According to r2SCAN+rVV10, the reaction O-H* + TaCl5 → O-TaCl4* + HCl (first ligand exchange) on α-cristobalite SiO2(101) with 4.9 single silanols per nm² (1.63 nm² cell) has a bond distance of the new Ta-O bond in the product state of 1.83 Å. According to r2SCAN+rVV10, the reaction OH* + EtOH → OEt* + H2O (EtOH = ethanol) on amorphous Ta$_2$O$_5$ with 4.7×10¹⁴ OH/cm² (1.27 nm² surface unit cell) (remark: one patch of a glass that a learned potential made; the slab has a lower form) has a product-state length of the newly formed Ta–O bond of 1.85 Å. At the r2SCAN+rVV10 level, the reaction O-H* + TaCl5 → O-TaCl4* + HCl (first ligand exchange) on hydroxylated α-Al2O3(0001), with 15.3 bridging OH per nm² (1.37 nm² cell) shows a bond distance of the new Ta-O bond in the product state of 1.76 Å.